Calculated properties

formula & symmetry & system & functional & result \\
\hline
GaIn2AlTeSeS2 & Pm, No. 6 & - & TASK & mean electron effective mass 0.36 m_e \\
Zn9Pt2Sc3 & C2/m, No. 12 & neutral V_Pt, 28-atom host supercell & DFT (PBEsol) & density of states within about 0.4 eV of the Fermi level 0.542 states/eV per atom \\
(010)-oriented Sc6SiSe5 surface & C2/m, No. 12 & film thickness 17.2 Å & TM & density of states within about 0.2 eV of the Fermi level 0.576 states/eV per atom \\
BaPbZr2O6 & Imm2 & - & TASK & mean electron effective mass 0.63 m_e \\